Computed values

W2Se3Te (space group P3m1), +1.2% uniaxial strain along [1-100]; DFT-LDA; computed smallest direct gap: 1.085 eV
trigonal ZnMnOS (space group P3m1, No. 156), uniaxial strain ∥ [0001]: -2.25%; GGA-PBE; mean transverse strain: 0.638 %
rhombohedral AuNa$_{3}$O$_{2}$ (space group R$\bar{3}$c, No. 167); PBE+D4; computed smallest direct gap: 2.315 eV
monoclinic YLaH$_{2}$O$_{4}$ (space group Pm, No. 6); GGA-PBE; electron effective mass: 0.54 electron masses
monoclinic Ir$_{2}$TiHfSi$_{4}$ (space group Pm, No. 6), uniaxial strain ∥ [010]: -1%; GGA-PBEsol; computed band gap: 0.00 eV
tetragonal Ni$_{3}$CoSi$_{8}$ (space group P4/mmm, No. 123), -1% biaxial strain parallel to (001); GGA-PBE; strain normal to the (001) plane: 1.343 %
rock-salt indium nitride (space group Fm$\bar{3}$m, No. 225), uniaxial strain ∥ [001]: +0.8%; GGA-PBEsol; lowest optical phonon at the zone centre (negative if imaginary): 251.8 cm⁻¹
orthorhombic CuCoFe$_{2}$ (space group Cmcm, No. 63); PET-OMat-S (machine-learned potential); energy relative to the Pmmm order: -6.351 meV/atom
tetragonal V$_{4}$TiSi$_{3}$ (space group I4/mcm, No. 140), +1.2% biaxial strain parallel to (001); GGA-PBE; volume: 13.6 Å³ per atom
Nb3AsP2 (space group C2), -0.8% biaxial strain in the (001) plane; r²SCAN; lattice constant a: 4.740 Å; lattice constant b: 11.45 Å; lattice constant c: 7.550 Å; density: 7.076 g/cm³; mean distance to the nearest neighbour: 2.530 Å; shortest distance from P to its first shell of neighbours: 2.506 Å
monoclinic Al4TeSeS2 (space group Pm); DFT-LDA; bulk modulus: 34 GPa
rhombohedral Ge$_{2}$C$_{3}$ (space group R$\bar{3}$m, No. 166); PET-OMat-S (machine-learned potential) (remark: doubtful: it includes the strain energy of another functional's geometry); formation energy: 0.70 eV per atom
trigonal Zn$_{2}$CaP$_{2}$ (space group P$\bar{3}$m1, No. 164), +2% biaxial strain parallel to (0001); GGA-PBEsol (remark: doubtful); mean electronic relative permittivity: 11.49; long-wavelength refractive index (mean over directions): 3.390
tetragonal AlBN$_{2}$ (space group P$\bar{4}$m2, No. 115); r²SCAN; computed smallest direct gap: 3.626 eV
sinoite (disilicon dinitride oxide), +1.2% biaxial strain parallel to (010); PET-OMAD-S (machine-learned potential); energy relative to the unstrained cell: 3.408 meV/atom; mean in-plane stress, positive in tension: 3.788 GPa
Co7Cu (space group C2/m), -1% uniaxial strain along [001]; MACE-MPA-0 (machine-learned potential); volume: 11.0 Å³ per atom